DFT results

At the LDA level, a sheet of In2TeSe [R3m] (2 layers) (remark: doubtful) shows an EA of 4.49 eV.
According to r2SCAN, ThSc₃As₄ [No. 221] has an electronic DOS in a window of about ±0.4 eV centered on the Fermi energy of 0.261 states/eV per atom, a highest Γ-point phonon frequency of the simulation cell of 247.2 cm^-1 and an excess enthalpy over a mechanical mixture of Fm3̄m ThAs and Fm3̄m ScAs of 84.75 meV per atom.